We ran PBEsol on YSc2Al2N5 in R-3m and found that its hole eff. mass (directional harmonic avg.) is 0.442 m_e.
When a sheet of W2Se3S (both in-plane lattice constants changed by +2.4%) is calculated with PBE, the hole eff. mass (directional harmonic avg.) is 2.151 m_e, the energy relative to the unstrained structure is 15.68 meV atom⁻¹ and the average in-plane stress (tensile positive) is 3.265 N/m.
We ran r2SCAN on Y3Si6N11 in P4bm (under an applied pressure of 1.5 GPa) and found that its hole eff. mass (directional harmonic avg.) is 1.553 m_e.
When Al2SnWO8 in Cm (+3.38% shear strain between [100] and [010]) is calculated with PBE (remark: doubtful), the hole eff. mass (directional harmonic avg.) is 5.162 m_e.
We ran PBE on Al4B3P7 in Cm (ε_biax = +1% in the (001) plane) (remark: doubtful) and found that its hole eff. mass (directional harmonic avg.) is 0.344 m_e.
When HfSi2GeO8 in Cm is calculated with PBE, the hole eff. mass (directional harmonic avg.) is 4.108 m_e.
We ran PBE+D3(BJ) on MoW3S6Se2 in Cm and found that its hole eff. mass (directional harmonic avg.) is 0.714 m_e.
We ran revTPSS on CdZnTe2 in P-4m2 (ε_biax = -3% in the (001) plane, all other strains zero) and found that its hole eff. mass (directional harmonic avg.) is 0.201 m_e, its energy relative to the unstrained structure is 23.18 meV atom⁻¹ and its ⟨σ∥⟩ (tension positive) is -3.185 GPa.
When 8H-ZnS in P63mc is calculated with PBEsol, the hole eff. mass (directional harmonic avg.) is 0.389 m_e. When ZnS (phase not stated) is measured, the hole mass is 0.57 m_e (weighted average).
We ran rev-vdW-DF2 on NiN6H12O4 in C2/m (remark: doubtful) and found that its hole eff. mass (directional harmonic avg.) is 2.811 m_e.
We ran PBEsol on HfZr3O8 in C222 (ε_biax = +3% in the (100) plane) (remark: doubtful) and found that its hole eff. mass (directional harmonic avg.) is 2.000 m_e.
We ran PBE+D3(BJ) on Si3Ge3N8 in R3 (+1.5% axial strain in the [0001] direction) (remark: doubtful) and found that its hole eff. mass (directional harmonic avg.) is 1.331 m_e.
We ran optB88-vdW on In2GaAlO6 in Cm ([100], [010] shear strain component = +1.12%) (remark: doubtful: the differences between the cells may be largely numerical noise or rounding) and found that its hole eff. mass (directional harmonic avg.) is 7.725 m_e.
When TiGeSi2N4O2 in P1 (+2% uniaxial strain along [010]) is calculated with PBEsol, the hole eff. mass (directional harmonic avg.) is 2.847 m_e, the energy relative to the unstrained structure is 2.212 meV atom⁻¹ and the tension-positive uniaxial stress is 2.848 GPa.
We ran PBEsol on CsSnIBr2 in P4/mmm (+2% uniaxial strain along [110], other dimensions held) (remark: doubtful: the gap is so narrow that the bands may be inverted) and found that its hole eff. mass (directional harmonic avg.) is 0.030 m_e.
When 21R-silicon carbide is calculated with PBE, the hole eff. mass (directional harmonic avg.) is 0.642 m_e. In experiments on SiC (α, P63mc), the hole mass is 1 m_e (weighted average).
We ran AM05 on zirconium germanate in Pmn2_1 and found that its hole eff. mass (directional harmonic avg.) is 1.795 m_e.
When silver lanthanum tungstate in C2/m is calculated with PW91 (remark: doubtful), the hole eff. mass (directional harmonic avg.) is 3.104 m_e.
We ran PBE on a sheet of Sb3BiSe2Te4 (remark: doubtful) and found that its hole eff. mass (directional harmonic avg.) is 0.839 m_e.
When Zr2Sn2S7Se in P3m1 (under an applied pressure of 2 GPa) is calculated with r2SCAN+D3(BJ), the hole eff. mass (directional harmonic avg.) is 0.334 m_e.
We ran PBEsol on K3NbO8 in I-42m (-2% biaxial strain in the (110) plane) (remark: doubtful) and found that its hole eff. mass (directional harmonic avg.) is 3.428 m_e.
When YLuTa2O8 in P2 (+3% biaxial strain in the (001) plane, other dimensions held) is calculated with PBEsol, the hole eff. mass (directional harmonic avg.) is 1.826 m_e, the energy relative to the unstrained structure is 18.58 meV atom⁻¹ and the ⟨σ∥⟩ (tension positive) is 7.897 GPa.
When In2Al2S5O in C2 (+2% axial strain in the [100] direction) is calculated with PBE, the hole eff. mass (directional harmonic avg.) is 0.459 m_e.
We ran PBE+D3 on GeSi2N4 in Pm and found that its hole eff. mass (directional harmonic avg.) is 1.099 m_e.
When InGa3Se4 in P3m1 is calculated with PBE+D3(BJ), the hole eff. mass (directional harmonic avg.) is 0.169 m_e.
When GaAl3N4 in Pm (+2% biaxial strain in the (010) plane) is calculated with PBEsol, the hole eff. mass (directional harmonic avg.) is 0.646 m_e, the energy relative to the unstrained structure is 10.56 meV atom⁻¹ and the ⟨σ∥⟩ (tension positive) is 7.828 GPa.
When Hf2TiO6 in P-3m1 (with the lattice vectors of Hf2ZrO6) is calculated with r2SCAN+rVV10, the hole eff. mass (directional harmonic avg.) is 0.700 m_e.
We ran GLLB-SC on Cd3Hg3Be5ZnS12 in P31m (-3% biaxial strain in the (0001) plane) and found that its hole eff. mass (directional harmonic avg.) is 0.512 m_e.
We ran r2SCAN on InGaN2 in P3m1 and found that its hole eff. mass (directional harmonic avg.) is 0.244 m_e.
We ran mBJ on Zn4GeSiO8 in P3m1 (remark: doubtful) and found that its hole eff. mass (directional harmonic avg.) is 1.681 m_e.
When GeSi3C4 in P3m1 (-1.5% axial strain in the [0001] direction) is calculated with PBEsol, the hole eff. mass (directional harmonic avg.) is 0.547 m_e, the energy relative to the unstrained structure is 3.966 meV atom⁻¹ and the tension-positive uniaxial stress is -7.765 GPa.
When InGa3Se3S in P3m1 (at 4.5 GPa) is calculated with GLLB-SC, the hole eff. mass (directional harmonic avg.) is 0.262 m_e.